Calculated properties

GGA-PBE run on Ga3ScAl2N6 (space group P31m), +1% (0001) biaxial strain finished: calculated minimum direct band gap = 2.569 eV
HSE03 run on cubic perovskite BaTiO3, -1.2% uniaxial strain parallel to [110] finished: calculated minimum direct band gap = 2.993 eV [experimental value: unstrained BaTiO3 (Pm-3m): band gap = 3.41 eV (thermal gap from high-temperature equilibrium conductivity (above 600 C), conductivity minimum vs PO2)]
PBE0@PBE run on Si2GeO6 (space group C2), -1.5% uniaxial strain parallel to [100] finished: calculated minimum direct band gap = 7.498 eV
HSE run on SnPtS4 (space group P2/m) finished: calculated minimum direct band gap = 1.691 eV
HSE06@PBE run on ordered AlP0.8As0.2 (space group I-4) finished: calculated minimum direct band gap = 2.681 eV
GGA-PBEsol run on Na2S3 (space group Cmc2_1) finished: calculated minimum direct band gap = 1.356 eV
HSEsol run on Au2BiSbSe4 (space group Cc), same cell size and shape as Au2BiSbS4 finished: calculated minimum direct band gap = 1.651 eV
HSE run on MoSn2 (space group P6_222) (remark: doubtful: the step to a band edge, which was taken from another method's bands, may not hold here) finished: calculated minimum direct band gap = 0.805 eV
GGA-PBE run on cubic CsPbBr3 (space group Pm-3m), ε = +2% along [110], all other strain components zero finished: calculated minimum direct band gap = 1.749 eV
HSE06@PBE run on Li3Bi (space group P6_3/mmc), +0.8% uniaxial strain parallel to [11-20] finished: calculated minimum direct band gap = 1.518 eV
B3LYP run on ordered CoGe0.25Si0.75 (space group R3), at 5 GPa (remark: doubtful: the step to a band edge, which was taken from another method's bands, may not hold here) finished: calculated minimum direct band gap = 0.591 eV
PBE+D4 run on Na6Te2O8FCl (space group Fm-3m) finished: calculated minimum direct band gap = 2.837 eV
GGA-PBEsol run on Mg5ZnO6 (space group Cmmm) finished: calculated minimum direct band gap = 3.804 eV
HSE06+D3(BJ) run on B3PSb2 (space group P3m1), (0001)-plane biaxial strain: +2%, cell clamped out of plane finished: calculated minimum direct band gap = 1.371 eV
HSE run on W2Se3Te, sheet, +3.2% biaxial strain in its plane finished: calculated minimum direct band gap = 1.555 eV
GGA-PBEsol run on Cs2BaSnI6 (space group P4/m) finished: calculated minimum direct band gap = 1.562 eV